Simulation summary

crystal & symmetry & system & method & remark & result \\
\hline
Pb3SSeTe & P3m1 & - & MACE-MPA-0 (machine-learned potential) & - & polycrystalline shear modulus in the Voigt-Reuss-Hill approximation 21.53 GPa; isotropic Young's modulus in the Voigt–Reuss–Hill (VRH) scheme 55.27 GPa; Hill-averaged Poisson ratio 0.284; speed of sound (longitudinal, polycrystalline) 3.042 km/s; transverse sound velocity vt of the polycrystalline aggregate 1.671 km/s; Debye temperature from elastic constants 176.8 K \\
gallium aluminum phosphide (Ga4AlP5) & I-4m2 & external pressure of 4.5 GPa & DFT-PBEsol & doubtful & refractive index n (λ = 193 nm) 1.182 \\